Calculated properties

ωB97M-V/SMD//B3LYP-D4 run on intermediate in the aqueous cleavage of the Ge-Ge bond of GeH(GeH3)(OH)-GeH3 (a cluster model of germanium) by water, 3 further explicit waters, in pure water, direct path with no adduct; at this point: with the bond broken and a new group on the center finished: partial charge on the central Ge from IAO population analysis = 1.01 e, leaving Ge atom charge (IAO) = -0.30 e
ωB97M-V/SMD//B3LYP-D4 run on second transition state in the aqueous cleavage of the Ge-Ge bond of GeH(GeH3)(OH)-GeH3 (a cluster model of germanium) by F⁻, 3 further explicit waters, etchant at 1 mol/L, direct path with no adduct; at this point: H transfer finished: partial charge on the central Ge from IAO population analysis = 1.07 e, leaving Ge atom charge (IAO) = -0.08 e